* B2 CoAl (Pm-3m), +3% biaxial strain in the (111) plane, other dimensions held: LDA lowest optical phonon at the zone centre (negative if imaginary) 299.8 cm⁻¹
* Ba2AgAs (Fm-3m): PBEsol lowest optical phonon at the zone centre (negative if imaginary) 69.47 cm⁻¹, birefringence (extraordinary less ordinary index) 0.000
* C40 tungsten disilicide, biaxially strained by +1% in the (10-10) plane: PBEsol lowest optical phonon at the zone centre (negative if imaginary) 150.4 cm⁻¹
* SrCa2SiCl2 (Immm, No. 71): r²SCAN+rVV10 lowest optical phonon at the zone centre (negative if imaginary) 58.97 cm⁻¹
* Ag3PO4 (P-3m1), +1% uniaxial strain along [11-20]: PET-OMAD-S (machine-learned potential) lowest optical phonon at the zone centre (negative if imaginary) 49.10 cm⁻¹
* lanthanum germanide LaGe5 (Immm, No. 71): r2SCAN lowest optical phonon at the zone centre (negative if imaginary) 74.74 cm⁻¹
* silver tin fluoride AgSnF6 (P-1, No. 2): LDA (remark: doubtful) lowest optical phonon at the zone centre (negative if imaginary) 98.56 cm⁻¹
* Ru3Al5 intermetallic (Cmm2, No. 35): PBEsol (remark: doubtful: it relaxed to a cell whose proportions differ from the given one's by over 8%) lowest optical phonon at the zone centre (negative if imaginary) -36.32 cm⁻¹